## (101) surface of α-cristobalite SiO2 with 4.9 Q³ silanols/nm², band of the O-H stretch of weakly hydrogen-bonded OH bonded to B (one mode per cell) at the reacting site before the step B-O-H* + HfCl4 → B-O-HfCl3* + HCl (earlier: BCl3 binds at O-H and loses Cl as HCl, then H2O replaces the grafted group's Cl with OH, releasing HCl (twice)), 1.6 nm² surface cell
GGA-PBEsol results
remark: not checked against measurements; rough, from few k-points
total in-plane IR intensity per cell (both components added): 140 km/mol